DFT results

| formula | system | functional | remark | O 1s XPS binding energy shift (initial-state approximation) referenced to the mean of all O sites in the defect-free film [eV] | initial-state O 1s core-level binding energy shift relative to the same atom in the defect-free structure [eV] |
|---|---|---|---|---|---|
| InGaZnO4 (amorphous, quench rate = 270 K/ps) | O atom (bonded to 2 In and 1 Ga; 3.69 Å from the defect) at interstitial H (charge -1; as a hydroxyl; nearest metals Ga at 2.5 Å, Zn at 2.6 Å, Zn at 2.7 Å, In at 2.7 Å and Zn at 2.8 Å) | DFT-r2SCAN | not checked against measurements; a learned potential made the glass; it may ionize in a larger cell; metals trap two of the electrons, and in HSE06 such forms are almost never as stable as charge +1; includes a lasting rearrangement of the glass; without the cell's charged background, about 0.2 eV higher per unit of positive charge; with the core hole its sign may differ | -0.07 | -0.10 |